Calculated properties

ABC-type thermal ALD of Ru on Ru(0001) with CpRu(CO)2Et (A), CH3CH2I (B) and H2 (C), doses: 10 Pa for 2 s then 100 Pa for 10 s then 100 Pa for 10 s, with 5 s purges by a mean-field microkinetic model on RPBE//rev-vdW-DF2 (worse than guessing on published processes) (remark: this model missed its lab check; the model has no sink for the precursor's carbon, so any that stays limits growth; no growth of Ru, with solid C favoured; that may be false, as this functional puts deposition too far uphill; not yet steady) -> net per-cycle Ru growth at 100 °C 0.0080 atoms/nm², net per-cycle Ru growth at 200 °C 0.016 atoms/nm²